Within r²SCAN, monoclinic Nb6C5 (C2/m, #12) is found to have a reflectance at 450 nm of 51 %, a reflectance at 550 nm of 58 %, a reflectance at 633 nm of 60 % and a reflectance at 650 nm of 60 %. Within r²SCAN, Y6Ag5Ge (Cmmm, #65) is found to have a reflectance at 450 nm of 38 %, a reflectance at 550 nm of 44 %, a reflectance at 633 nm of 49 % and a reflectance at 650 nm of 49 %. VMnRu (I4mm, #107) was studied in r²SCAN, where its reflectance at 450 nm equals 62 %, its reflectance at 550 nm equals 58 %, its reflectance at 633 nm equals 62 % and its reflectance at 650 nm equals 62 %. Within r²SCAN, Y2Pt4AuSi3 (P-4m2, #115) is found to have a reflectance at 450 nm of 37 %, a reflectance at 550 nm of 42 %, a reflectance at 633 nm of 55 % and a reflectance at 650 nm of 58 %. Ca2Rh5ZnAs2 (P4/mbm, #127) was studied in r²SCAN, where its reflectance at 450 nm equals 45 %, its reflectance at 550 nm equals 54 %, its reflectance at 633 nm equals 56 % and its reflectance at 650 nm equals 57 %. Within r²SCAN, Ca2PdGa3 (Cm, #8) is found to have a reflectance at 450 nm of 57 %, a reflectance at 550 nm of 57 %, a reflectance at 633 nm of 56 % and a reflectance at 650 nm of 57 %. anti-ThCr2Si2-type Ce2BiO2 was studied in r²SCAN, where its reflectance at 450 nm equals 26 %, its reflectance at 550 nm equals 31 %, its reflectance at 633 nm equals 28 % and its reflectance at 650 nm equals 28 %. Within r²SCAN, MgHfZn17 (R3m, #160) is found to have a reflectance at 450 nm of 69 %, a reflectance at 550 nm of 67 %, a reflectance at 633 nm of 64 % and a reflectance at 650 nm of 63 %. RuIr5Ga4 (P4/mmm, #123) was studied in r²SCAN, where its reflectance at 450 nm equals 50 %, its reflectance at 550 nm equals 56 %, its reflectance at 633 nm equals 62 % and its reflectance at 650 nm equals 62 %. NbPdGa (I4mm, #107) was studied in r²SCAN, where its reflectance at 450 nm equals 49 %, its reflectance at 550 nm equals 52 %, its reflectance at 633 nm equals 53 % and its reflectance at 650 nm equals 53 %. Within r²SCAN, MgAg12Al6 (R-3, #148) is found to have a reflectance at 450 nm of 69 %, a reflectance at 550 nm of 72 %, a reflectance at 633 nm of 72 % and a reflectance at 650 nm of 73 %. Within r²SCAN, SrAg2Zn3 (P6/mmm, #191) is found to have a reflectance at 450 nm of 62 %, a reflectance at 550 nm of 73 %, a reflectance at 633 nm of 71 % and a reflectance at 650 nm of 71 %. Ca2Au3Ga (Cm, #8) was studied in r²SCAN, where its reflectance at 450 nm equals 56 %, its reflectance at 550 nm equals 49 %, its reflectance at 633 nm equals 54 % and its reflectance at 650 nm equals 54 %. HfNiCuSi2 (I-4m2, #119) was studied in r²SCAN, where its reflectance at 450 nm equals 47 %, its reflectance at 550 nm equals 49 %, its reflectance at 633 nm equals 51 % and its reflectance at 650 nm equals 51 %. Within r²SCAN, La2NiSn (Pnma, #62) is found to have a reflectance at 450 nm of 46 %, a reflectance at 550 nm of 49 %, a reflectance at 633 nm of 51 % and a reflectance at 650 nm of 51 %. Mg2Ir3PdSn4 (P-4m2) was studied in r²SCAN, where its reflectance at 450 nm equals 54 %, its reflectance at 550 nm equals 58 %, its reflectance at 633 nm equals 59 % and its reflectance at 650 nm equals 59 %. PdHf3S6 (R-3, #148) was studied in r²SCAN, where its reflectance at 450 nm equals 30 %, its reflectance at 550 nm equals 25 %, its reflectance at 633 nm equals 31 % and its reflectance at 650 nm equals 32 %. Within r²SCAN, Sc4CBi2N (P-3m1, #164) is found to have a reflectance at 450 nm of 48 %, a reflectance at 550 nm of 50 %, a reflectance at 633 nm of 57 % and a reflectance at 650 nm of 57 %. Within r²SCAN, Y4Co3Ga16 (P4/mmm, #123) is found to have a reflectance at 450 nm of 58 %, a reflectance at 550 nm of 58 %, a reflectance at 633 nm of 58 % and a reflectance at 650 nm of 58 %. Within r2SCAN+U, VMo2O6 (P42/mnm, #136) is found to have a reflectance at 450 nm of 16 %, a reflectance at 550 nm of 12 %, a reflectance at 633 nm of 15 % and a reflectance at 650 nm of 17 %. V3Mn2Rh (P4/mmm, #123) was studied in r²SCAN, where its reflectance at 450 nm equals 48 %, its reflectance at 550 nm equals 53 %, its reflectance at 633 nm equals 55 % and its reflectance at 650 nm equals 56 %. Within r²SCAN, Mg3PdAg (Cmcm, #63) is found to have a reflectance at 450 nm of 65 %, a reflectance at 550 nm of 65 %, a reflectance at 633 nm of 66 % and a reflectance at 650 nm of 69 %. RuRh4Al5 (P4/mmm, #123) was studied in r²SCAN, where its reflectance at 450 nm equals 43 %, its reflectance at 550 nm equals 45 %, its reflectance at 633 nm equals 50 % and its reflectance at 650 nm equals 51 %. Within r²SCAN, TiP-type HfAs is found to have a reflectance at 450 nm of 38 %, a reflectance at 550 nm of 50 %, a reflectance at 633 nm of 53 % and a reflectance at 650 nm of 54 %.